YSc$_3$Al$_2$N$_6$ (No. 5) by GGA-PBE → directionally averaged hole effective mass (harmonic mean) 0.408 m0